DFT results

## cubic gallium(III) antimonide (GaSb) in F-43m, Sn solute atom at an Sb lattice site, coherent TB on (111),, a rotation twin, charge -1
HSE06 on r²SCAN geometries results
remark: not checked against measurements
dopant segregation energy at the site closest to the fault plane, taken from the side of the polar fault with the lower dopant energy, negative values meaning segregation is favored: 0.011 eV
minimum segregation energy over sites near the planar fault, for the side of the polar fault on which the defect has the lower energy, negative if bound to the fault: 0.000 eV

## Cu(111) surface carrying 4.6 adsorbed iodine atoms per nm², with no termination before adsorption, removal of one surface atom as CuI(g), 0.66 nm² cell
r²SCAN+rVV10 results
remark: not checked against measurements; an upper bound
ΔE_removal at the most favorable site found, with any ligands drawn from the surface: 4.93 eV

## orthorhombic strontium cerium oxide (SrCeO3) in Pnma
GGA-PBEsol results
εs (at 0 K): 26.4

## amorphous In-Ga-Zn oxide (In:Ga:Zn = 1:1:2), In atom (neighbours O at 2.05, 2.07, 2.17, 2.20 and 2.22 Å; nearest metal Zn at 2.92 Å; 2.39 Å from the defect) at an O vacancy (charge +2; the missing O was bonded to 1 In and 3 Zn; nearest metals Zn at 2.0 Å, Zn at 2.0 Å, Zn at 2.3 Å, In at 2.4 Å and In at 3.3 Å)
r²SCAN results
remark: not checked against measurements; a learned potential made the glass; includes a lasting rearrangement of the glass; without the cell's charged background, about 0.2 eV higher per unit of positive charge; with the core hole its sign may differ
In 1s BE shift (initial state only) vs. mean In BE of the defect-free film: 0.44 eV
defect-induced initial-state shift in the In 1s binding energy of the same atom: 0.63 eV

## amorphous In-Ga-Zn-O (In:Ga:Zn = 5:1:6), O atom (neighbours Zn at 2.00 Å (which has 4 O), In at 2.10 Å (5 O), In at 2.11 Å (6 O), Zn at 2.13 Å (4 O); 2.59 Å from the defect) at an O vacancy (charge 0; the missing O was bonded to 2 In and 2 Zn; nearest metals In at 1.4 Å, Zn at 2.2 Å, Zn at 2.6 Å, Zn at 2.6 Å and In at 2.7 Å), 1 eV broadening, energy scale calibrated to ZnO's measured peak
LAK with a full core hole on r²SCAN geometries results
remark: such values missed their lab check; a learned potential made the glass
oxygen K-edge XAS onset (0.25 Mb cross-section threshold): 531.40 eV
O K-edge XAS intensity-weighted average energy (IWAE, 528–548 eV): 538.69 eV
energy of the 1st of 3 peaks in the oxygen K-edge X-ray absorption spectrum: 534.1 eV
O K-edge absorption peak energy (2nd of 3 peaks): 539.0 eV
O K-edge XAS peak energy E_peak (3rd of 3): 545.9 eV

## pair of neutral Ge and Y atoms in vacuum, lowest electronic state found
scalar-relativistic r²SCAN results
E(HOMO) at a distance of 1.3 Å: -3.45 eV
E(HOMO) at a distance of 1.4 Å: -3.48 eV
E(HOMO) at a distance of 1.5 Å: -3.52 eV
E(HOMO) at a distance of 1.6 Å: -3.56 eV
E(HOMO) at a distance of 1.8 Å: -3.61 eV
E(HOMO) at a distance of 2 Å: -3.92 eV

## reaction RhH(PF3)2(g) → RhH(PF3)(g) + PF3(g)
PBE0-D3(BJ)//ωB97X-D3(BJ) results
remark: not checked against measurements
bond dissociation energy at 0 K: 1.59 eV

## gas-phase reaction HfCp2Cl2 + SiH3OH → Hf(OSiH3)Cp2Cl + HCl, second reactant: a molecular model of a lone silanol, in its smallest model; surface modeled: silica
ωB97X-D3(BJ) results
R_Hf–Cl (reacting bond in reactant 1): 2.41 Å
Hf–Cl Mayer bond order in the first reactant (reacting bond): 1.03
Hf partial charge in the first reactant (Hirshfeld scheme): 0.51 e
second reactant's reacting H–O bond length: 0.96 Å
MBO(H–O) for the reacting bond in the second reactant: 0.94

## clean Ru(0001), Cl atom (bonded to Nb, and to 2 Ru of the surface; one of 2 alike) of intact adsorbed NbCl5, coverage 0.99 per nm²
PBEsol ΔSCF on r²SCAN+rVV10 geometries results
remark: its lab check passed, but had no case like this
binding energy Eb of the chlorine 2p3/2 level with respect to the Fermi energy after calibration to one experimental line: 198.94 eV

## amorphous In-Ga-Zn-O (In:Ga:Zn = 1:2:1), Ga atom (neighbours O at 1.78, 1.79 and 1.89 Å; nearest metal Zn at 2.73 Å; 1.83 Å from the defect) at an O vacancy holding one H (charge 0; as H on metal; the missing O was bonded to 1 In and 2 Ga; nearest metals In at 1.5 Å, Ga at 1.8 Å, Zn at 2.3 Å, Ga at 2.8 Å and Zn at 3.7 Å)
r²SCAN results
remark: a learned potential made the glass; this form is never the stable one in HSE06
local s spin magnetization inside the PAW sphere: 0.025 electrons
p-orbital spin population in the atom's PAW sphere: 0.063 electrons
d-orbital spin population in the atom's PAW sphere: 0.017 electrons

## P21/c Hf0.5Zr0.5O2 with 3.12% of the cations replaced by Ca, charge-balanced by O vacancies at 1.56% site concentration, clamped to the polar phase's (111) plane at +1% biaxial strain, in its own lowest orientation, one quasi-random Zr16Hf15CaO63 cell
LDA results
remark: not checked against measurements
ΔE relative to the polar Pca2_1 film: 27.1 meV per formula unit

## clean Mo(110), C atom (bonded to H, 2 C and Ru; one of 5 alike) of intact adsorbed RuCpEt(CO)2, coverage 0.89 per nm²
RPBE ΔSCF on r²SCAN+rVV10 geometries results
remark: not checked against measurements
core-level C 1s binding-energy shift (relative to C bonded to H, 2 C and Ru in gaseous RuCpEt(CO)2, after adding the adsorbate-free surface's work function): -1.49 eV

## SiC adsorbed on Al/Ir-terminated IrAl(110)
r²SCAN+rVV10//rev-vdW-DF2 results
remark: the same calculation in rev-vdW-DF2 missed its lab check
formation energy relative to CH4(g), SiH4(g) and H2(g): 2.01 eV

## an isolated pair of neutral B and Kr atoms, lowest electronic state found, classical scattering by the repulsive part of the potential, by centre-of-mass energy
scalar-relativistic Hartree-Fock results
remark: not checked against measurements
momentum transfer cross-section σmt at a collision energy of 100 eV: 2.57 Å²
momentum transfer cross-section σmt at a collision energy of 300 eV: 1.33 Å²
momentum transfer cross-section σmt at a collision energy of 1000 eV: 0.571 Å²
momentum transfer cross-section σmt at a collision energy of 3000 eV: 0.229 Å²

## pristine (101) facet of anatase TiO2, surface Ti atom (bonded to 5 O, and to O of the adsorbate; 0.7 Å below the adsorbate-free surface's top heavy atom) beside intact adsorbed MeOH, coverage 0.86 per nm²
HSE06 ΔSCF on r²SCAN+rVV10 geometries results
remark: its calibration, in a metal, may not carry over; less sure for a transition metal in a compound
titanium 2p3/2 ionisation energy referred to the adsorbate-free surface's vacuum level after calibration against a single measured line: 463.71 eV

## wurtzite ZnO in P63mc, Hf on Zn's site, charge +2, atom: O with 1 Hf at 1.97 Å and 3 Zn at 2.08 Å, 2.0 Å from the defect
r²SCAN results
QTAIM atomic charge of O in the ground state: -1.28 e
O Bader charge variation ΔQ with respect to the perfect lattice: -0.01 e

## reaction AlH2(AsH3)(g) → AlH2(g) + AsH3(g)
ωB97M-V//ωB97X-D3(BJ) results
remark: not checked against measurements
bond dissociation energy at 0 K: 0.37 eV

## (100)-(2×1) Si0.5Ge0.5 with one F on each dimer atom, etch step H(g) → H (on the site's own Si), with the surface's Ge-Si parted (the first reaction of H• near the Si-Ge dimer bond of (*Ge)2(*GeF)SiF), at a site where one Si atom starts bonded to F at 1.59, Ge at 2.38, Ge at 2.39, Ge at 2.46 Å, 1.22 nm² cell
rev-vdW-DF2//r²SCAN+rVV10 results
remark: not checked against measurements; its electronic state is in doubt; one random arrangement of the alloy
reaction energy referenced to the separated reactants: -1.52 eV

## aqueous cleavage of the Si-Ge bond of Si(OSiH3)3-GeH3 (a cluster model of SiGe under its native oxide) by HF, 3 further explicit waters, etchant at 1 mol/L, associative path
LC-ωPBE-D3(BJ)/SMD//B3LYP-D4 results
remark: this method missed its lab check; the change with temperature is unreliable; ωB97M-V's barriers for Ge and SiGe are far above those from measured etch rates
log10(k_Eyring/s⁻¹) per bond at 80 °C with 1 mol/L etchant: -2.7

## hexagonal carborundum (SiC) in P6_3mc, primary Si recoil, 4H polytype, on one of the polytype's inequivalent sites, bonded to 4 C, 192-atom cell at 0 K, kicked along [0.83 -1 0.17 -0.06], 51° from pointing at a bonded neighbour, on a line that passes 0.6 Å from the C atom 3.6 Å ahead, one trajectory after a recoil of 51.4 eV
PBEsol on r²SCAN geometries results
remark: not checked against measurements
max. PE over trajectory frames (perfect lattice taken as zero): 37.81 eV

## substitutional nitrogen impurity (N_O) in an amorphous oxide of In and Zn in the atomic ratio 1:3, at an O site originally bonded to In at 2.08 Å, In at 2.11 Å, Zn at 2.15 Å, In at 2.35 Å
HISS results
remark: a learned potential made the glass; not checked against measurements, and a related check on crystals missed; a single hole may be bound too weakly; one site in one model
correlation energy U: -0.53 eV

## amorphous In-Zn mixed oxide with a molar In-to-Zn ratio of 1:1, In atom (neighbours O at 2.07, 2.14, 2.18 and 2.25 Å; H at 1.83 Å; nearest metal Zn at 2.98 Å; 1.83 Å from the defect) at an O vacancy holding two H (charge +1; as two H on metals; the missing O was bonded to 2 In and 1 Zn; nearest metals Zn at 1.8 Å, In at 2.1 Å, In at 2.2 Å, In at 3.2 Å and In at 3.4 Å)
LAK on r²SCAN geometries results
remark: a learned potential made the glass; the structure isn't a minimum in HSE06; this form is never the stable one in HSE06
local s spin magnetization inside the PAW sphere: 0.001 electrons
p-orbital spin population in the atom's PAW sphere: 0.003 electrons
d-orbital spin population in the atom's PAW sphere: 0.003 electrons

## pair of neutral Mn and Sn atoms in vacuum, lowest electronic state found, spin-unrestricted
scalar-relativistic MP2 results
remark: unlike r2SCAN's
Nα − Nβ at R = 1.1 Å: 3
Nα − Nβ at R = 1.4 Å: 5
Nα − Nβ at R = 1.6 Å: 3

## amorphous In-Ga-Zn oxide (In:Ga:Zn = 1:3:2), In atom (with a share of the trapped electrons; neighbours O at 2.13, 2.17 and 2.17 Å; nearest metal Ga at 2.63 Å; 3.52 Å from the defect) at interstitial H (charge -1; as a hydroxyl; nearest metals Zn at 2.6 Å, Ga at 2.6 Å, Ga at 2.7 Å, In at 3.3 Å and In at 3.3 Å)
HSE06 on r²SCAN geometries results
remark: such values missed their lab check, which had only other elements; a learned potential made the glass; metals trap two of the electrons, and in HSE06 such forms are almost never as stable as charge +1
¹¹⁵In quadrupolar coupling constant C_Q: -362 MHz
EFG asymmetry parameter η: 0.74